Simulation summary

| Compound | Symmetry | Method | Calculated Eg [eV] |
|---|---|---|---|
| Al2InN4Y | C2/m | HSE | 3.03 |